PBEsol run on BiCaCdNa in F-43m (remark: without LO-TO splitting) finished: highest zone-center phonon frequency = 159 cm-1
PBEsol run on BCaCu3 in P-6m2 (remark: without LO-TO splitting) finished: highest zone-center phonon frequency = 405 cm-1